* NaLaTi2O6 (C2/m): DFT-PBEsol formation energy -3.04 eV/atom
* ZrRhAl2 (Cmcm): DFT-r2SCAN formation energy -0.85 eV/atom
* hexagonal LaCu2Al (P6_3/mmc): WC formation energy -0.32 eV/atom
* trigonal NbSn2S2Se4 (P3m1): rVV10 formation energy -0.50 eV/atom
* Ca2AuZn3 (R-3m): TPSS formation energy -0.37 eV/atom
* tetragonal B4P2NSb (P-4m2): TPSS formation energy 0.11 eV/atom
* MgZn5Se6 (P3m1): DFT-PBEsol formation energy -0.75 eV/atom
* RhSn2 (Fm-3m): DFT-HSE06 formation energy -0.54 eV/atom
* monoclinic La2AuCu (Pm): DFT-PBEsol formation energy -0.44 eV/atom
* monoclinic HfNbMo2N4 (P2/m): DFT-PBEsol formation energy -0.98 eV/atom
* orthorhombic WIn2SbO8 (Cmmm): MS1 formation energy -1.72 eV/atom
* Ti2NbGa (Fm-3m): DFT (LDA) formation energy -0.30 eV/atom
* triclinic Al2SeSH2 (P1): BEEF-vdW formation energy -0.56 eV/atom
* Cd3Be3Se4Te2 (P3m1): DFT-HSE06 formation energy -0.60 eV/atom
* tetragonal MoCo4Al3 (P4/mmm): DFT-r2SCAN formation energy -0.39 eV/atom
* rhombohedral ScNaSSe (R3m): PET-MAD-S 1.6 (machine-learned potential) formation energy -1.85 eV/atom
* trigonal Zr2Pt2Se7Te (P3m1): rVV10 formation energy -0.82 eV/atom
* tetragonal ordered In0.8Ga0.2P (I-4): DFT-PBEsol formation energy -0.24 eV/atom
* rhombohedral ordered GaAs0.75Sb0.25 (R3m): DFT-PBEsol formation energy -0.24 eV/atom
* monoclinic CdZnSSe (Cm): DFT-r2SCAN formation energy -0.82 eV/atom
* orthorhombic ordered Hf0.75Zr0.25 (Cmmm): DFT-HSE06 (remark: doubtful: it includes the strain energy of another functional's geometry) formation energy 0.12 eV/atom
* cubic ZrCuIn (F-43m): DFT-PBEsol formation energy -0.27 eV/atom
* monoclinic InGa2BAs2P2 (Cm): PET-OMat-S (machine-learned potential) formation energy -0.13 eV/atom
* tetragonal Li5PS (P4/mmm): DFT-r2SCAN formation energy -1.08 eV/atom